Calculated properties

DFT-PBEsol gives Au incorporated on the Ni sublattice in cubic perovskite F3KNi (1 out of 6) a total magnetization of the cell of 1.001 μ_B and a largest local spin magnetic moment μ_spin of 1.520 μ_B.